DFT results

Formula; Symmetry; System; Functional; Remark; Principal ⁶⁹Ga hyperfine value (smallest in size) [MHz]; Principal ⁶⁹Ga hyperfine value (middle in size) [MHz]; Principal ⁶⁹Ga hyperfine value (largest in size) [MHz]
wurtzite gallium mononitride; P6₃mc; Pt substitutional on Ga, charge 0, spin 3/2, about C3v symmetry, nucleus: Ga with 4 N at 1.94 to 1.95 Å, 6.38 Å from the atom with the most spin, mean of 6 alike; HSE06 hybrid DFT; the isotropic part lacks core polarization; 1.13; 1.19; 1.79
zinc-blende gallium monophosphide; F4̄3m; O substitutional on P, charge 0, spin 1/2, about C3v symmetry, nucleus: Ga with 4 P at 2.36 Å, 3.87 Å from the atom with the most spin, mean of 3 alike; HSE06 hybrid DFT; the isotropic part lacks core polarization; 107; 109; 124
β-gallium sesquioxide; -; Fe substitutional on Ga, charge +1, spin 2, on the Ga site with 6 O at a mean 2.00 Å, about C1 symmetry, nucleus: Ga with 4 O at 1.82 to 1.90 Å, 3.32 Å from the atom with the most spin; HSE06 hybrid DFT; "the ground state is unsure; the isotropic part lacks core polarization"; 7.64; 7.75; 10.3
indium gallium zinc oxide; P2/m; Cr substitutional on Ga, Ga and Zn ordered in rows, charge 0, spin 3/2, about Cs symmetry, nucleus: Ga with 5 O at 1.90 to 2.14 Å, 3.06 Å from the atom with the most spin; HSE06 hybrid DFT; the isotropic part lacks core polarization; 26.4; 26.5; 29.9